{"formula": "m-zirconium dioxide", "case": "Cl_O-Hᵢ pair, charge -1, spin 1/2, on the O site with 3 Zr at a mean 2.09 Å, about C1 symmetry, nucleus: Zr with 7 O at 2.05 to 2.28 Å, 3.17 Å from the atom with the most spin", "xc": "HSE", "remark": "hardly checked against measurements for such a metal; the orbital term is left out, and may be large; the isotropic part lacks core polarization", "b(⁹¹Zr) (axial hf coupling, A∥ = a + 2b) [MHz]": -4.39}